Calculated properties

compound & space group & system & functional & remark & result \\
\hline
pristine Al(111) & - & intact adsorbed acetic acid, surface coverage 0.91 nm⁻² & r2SCAN on r2SCAN+rVV10 geometries & - & work function with the adsorbate 3.80 eV \\
dissociative ionization of gaseous MoCl$_{2}$(CO)$_{2}$ by electron impact to give MoCl$_{2}$(CO) + CO⁺ + 2 e⁻ & - & - & r2SCAN-D4//ωB97X-D3(BJ) & not checked against measurements; a ground state's spin is unsure & thermochemical threshold energy at 0 K 15.96 eV \\
elemental silicon (Si) & - & $\mathrm{F_{i}}$–$\mathrm{Pt_{Si}}$ complex, in the q = -1 charge state & r²SCAN & such values missed their lab check; one k-point can split like atoms by about 0.3 eV; the frozen core may make Si's shifts 10 to 20% too large & initial-state Si 2p binding-energy shift from the perfect crystal (one atom 0.4 Å from the defect's centre) -0.43 eV; initial-state Si 2p binding-energy shift from the perfect crystal (one atom 2.0 Å from the defect's centre) -0.93 eV; initial-state Si 2p binding-energy shift from the perfect crystal (mean over 2 atoms 2.5 Å from the defect's centre) -0.36 eV; initial-state Si 2p binding-energy shift from the perfect crystal (one atom 3.5 Å from the defect's centre) 0.54 eV; initial-state Si 2p binding-energy shift from the perfect crystal (one atom 3.6 Å from the defect's centre) -0.51 eV; initial-state Si 2p binding-energy shift from the perfect crystal (one atom 3.7 Å from the defect's centre, the lower in value of 2 sorts there) -0.59 eV \\
F-43m phase of GaAs with Al-for-Ga substitution at 6.25% of the Ga positions (doping level 1.4×10²¹ cm⁻³) & - & without spin-orbit coupling, periodic arrangement of neutral dopant atoms, undoped bulk r2SCAN cell dimensions & TASK on r2SCAN geometries & not checked against measurements & energy of the conduction valley at L relative to the band edge (undoped host) 0.340 eV; change on doping in the energy of the conduction valley at L relative to the band edge -0.042 eV \\
hydroxylated monoclinic ZrO$_{2}$(-111) facet bearing 4.5 bridging OH groups per square nanometer & - & reaction hexyne → C6H10* (in which its C bonds to the surface's O; hexyne = 3-hexyne), supercell area of 1.33 nm² & r2SCAN+rVV10 & not checked against measurements & reaction energy (from the separated reactants to the adsorbed products) -0.48 eV \\
bare zinc-blende ZnS(110) & - & recoil ejection of S from the surface, S sitting 0.01 Å below the top atom, 3-fold coordinated to substrate Zn, one run after a 7.819 eV kick straight out along the normal, lateral cell area 1.22 nm², 0 K & r2SCAN molecular dynamics & - & magnetic moment within the S's atomic spheres (at 105.14 fs) 1.08 μB \\
gaseous BH2(OiPr)⁺ & - & doublet, cation of: isopropoxyborane & ωB97X-D3(BJ) & - & zero-point energy 3.120 eV \\
titanium(III) nitride (TiN) & Fm-3m, cubic & step edge parallel to [011] between (100) terraces, stepped (5 -1 1) surface, terraces 7.4 Å across, non-reconstructed one-layer step, edge termination of second-lowest PBEsol formation energy with chemical potentials halfway between their limits, most undercoordinated atom Ti (3 neighbors), depleted in N by 0.5 atoms per repeat length relative to bulk and terraces & LDA on rescaled PBEsol geometries & such dipoles came out smaller than the few measured ones & step dipole moment per period (positive if it lowers the work function) -0.133 D \\